formula  symmetry  case  theory  remark  E_form [eV]
Na3BN2  P21/c, monoclinic  neutral nitrogen self-interstitial, 24-site supercell, all Δμ = 0 relative to the elemental phases  r2SCAN  -  2.40
ordered Ge1.5Si1.5N4  R-3m, rhombohedral  neutral missing germanium atom (6-fold site), 28-site supercell, all Δμ = 0 relative to the elemental phases  PET-OMat-S (machine-learned potential)  -  6.89
Y2GeSiO7  Cm, monoclinic  neutral germanium antisite on the silicon site, 55-site supercell, all Δμ = 0 relative to the elemental phases  r2SCAN+D3(BJ)  doubtful: it includes the strain energy of another functional's geometry  3.69
Ge3C  P63mc, hexagonal  neutral missing germanium atom (next to 3 C), 32-atom supercell, Ge-rich conditions  PBEsol  -  -0.15